Computed values

Compound	Case	Functional	Remark	Transition level below conduction band (+1/-1) [eV]
substitutional fluorine impurity (F_O) in amorphous InGaZnO4 prepared by melt quenching at 270 K/ps	at an O site originally bonded to Ga at 1.88 Å, In at 2.18 Å, Ga at 2.22 Å, In at 2.30 Å	hybrid DFT (HSE06)	a learned potential made the glass; not checked against measurements; one site in one model; may include the glass's own relaxation; includes a lasting rearrangement of the glass	-0.35